{"compound": "cubic zinc telluride", "system": "(110) face, 17.5 Å slab", "method": "DFT-r2SCAN", "mean distance to the nearest neighbour [Å]": 2.619, "distance between the film's outermost nuclei [Å]": 15.52, "shortest distance between two atoms [Å]": 2.584}
{"compound": "Mo4Ag", "space_group": "Fmmm", "system": "(010) surface, 8.8 Å film", "method": "DFT-PBE", "mean distance to the nearest neighbour [Å]": 2.632, "distance between the film's outermost nuclei [Å]": 7.085, "shortest distance between two atoms [Å]": 2.493}
{"compound": "TiZr", "space_group": "P-3m1, no. 164", "system": "(10-10) face, 5.3 Å slab", "method": "DFT-PBEsol", "work function [eV]": 3.85}
{"compound": "ZrHf3Se8", "space_group": "C2/m, no. 12", "system": "nanosheet, layer number N = 1", "method": "PBE+D3(BJ)", "electron affinity [eV]": 5.03}